We ran SevenNet-0 (machine-learned potential) on AuCuSn2 (P-3m1) and found that its C44 is 19.21 GPa.
We ran PBEsol on the (100) face of YTiGe (P4/nmm) (d_slab = 8.0 Å) and found that its D(E) averaged from about 0.2 eV below to about 0.2 eV above EF is 1.304 states/eV per atom.
We ran PBE on CdInAlO4 (R3m) (remark: doubtful) and found that its static dielectric constant ε0 is 11.0.
We ran PBE on bcc Li and found that its D(E) averaged from about 0.4 eV below to about 0.4 eV above EF is 0.490 states/eV per atom.
When the (100) face of NbMoAs4 (C2/m) (d_slab = 8.4 Å) is calculated with PET-OMat-S (machine-learned potential), the surface energy γ is 0.20 J/m^2.
When the point defect Sc(Al) in B2 AlRu (Pm-3m) (6.25% Sc-doped) is calculated with PBEsol, the a is 2.990 Å, the average distance from the dopant site to its 8 nearest neighbors is 2.654 Å and the relative variation of the volume per atom is 1.380 %.
When a 2D sheet of Bi3Sb2AsSe3Te6 is calculated with PET-OMAD-S (machine-learned potential), the ΔE_mix vs. isostructural 2D BiSbSeTe2 and 2D BiAsSeTe2 is 7.848 meV atom⁻¹.
We ran r2SCAN on the (100) surface of CoPdGe2 (Pmn21) (10.2 Å film) (remark: doubtful: it includes the strain energy of another functional's geometry) and found that its surface energy γ is 1.54 J/m^2.